Crystal & Space group & Case & Theory & Result \\
\hline
WC-type NbN & P-6m2 & +2% uniaxial strain along [11-20], other dimensions held & CHGNet 0.3.0 (machine-learned potential) & energy relative to the unstrained cell 6.901 meV/atom; uniaxial stress, positive in tension 8.518 GPa \\
WMoC & No. 156 & - & LDA & formation energy -0.10 eV/atom \\